Computed values

Compound & Space group & Method & Remark & ΔH$_{f}$ [eV/atom] \\
\hline
HgAu$_{4}$La$_{2}$Ge & R-3m & DFT-PBEsol & - & -0.59 \\
AgCsP$_{2}$S$_{6}$ & Imm2 & DFT-PBE & doubtful: it includes the strain energy of another functional's geometry & -0.40 \\
Ti$_{3}$SrO$_{6}$ & R32 & revPBE & doubtful: it includes the strain energy of another functional's geometry & -2.86 \\
Mg$_{6}$O$_{4}$SeS & P-3m1 & PBE+D3(BJ) & - & -1.98 \\
AlIn$_{2}$N$_{3}$ & R3 & DFT (LDA) & doubtful: it includes the strain energy of another functional's geometry & -0.80 \\
Ca2AsH & P4/mmm & DFT-PBE & - & -0.98 \\
Ga$_{2}$In$_{2}$As$_{3}$Sb & Pm & PBEsol+D3(BJ) & - & -0.12 \\
Al$_{4}$CuZr & Cmme & PET-MAD-S 1.6 (machine-learned potential) & - & -0.06 \\